Computed values

## K2BaAcF8 [I-4m2, #119]
DFT (r2SCAN) results
net magnetic moment μ: 0.08 μB/atom

## AgZnCo2F8 [Cmmm, #65]
r²SCAN+U results
net magnetic moment μ: 0.00 μB/atom

## CuMoC2O4NH5 [P-1, #2]
DFT (r2SCAN) results
net magnetic moment μ: 0.00 μB/atom

## La3Ag2Al [P-3m1, #164]
DFT (r2SCAN) results
net magnetic moment μ: 0.05 μB/atom

## SrFePuN3 [P21/m, #11]
DFT (r2SCAN) results
net magnetic moment μ: 0.00 μB/atom

## FrAgF5 [Immm, #71]
DFT (r2SCAN) results
net magnetic moment μ: 0.00 μB/atom

## LaYBi [Cmcm, #63]
r²SCAN+rVV10 results
net magnetic moment μ: 0.27 μB/atom

## MgZnRhO4 [Imma, #74]
DFT (r2SCAN) results
net magnetic moment μ: 0.00 μB/atom

## CaMg14MnO16 [P4/mmm]
r²SCAN+U results
net magnetic moment μ: 0.00 μB/atom

## Rb3CeV2O8 [P-3m1, #164]
r²SCAN+U results
net magnetic moment μ: 0.07 μB/atom

## C20H20MnN6O10 [P-1, #2]
r²SCAN+rVV10 results
net magnetic moment μ: 0.09 μB/atom

## Mg2Cr3VS8 [R-3m]
DFT (r2SCAN) results
net magnetic moment μ: 0.79 μB/atom